First-principles data

compound  symmetry  theory  remark  ΔE_mix vs. P63/mmc MgSe and P63/mmc MgS [meV atom⁻¹]
Mg3SeS2  Cmcm  DFT (LDA)  doubtful: it includes the strain energy of another functional's geometry  9.756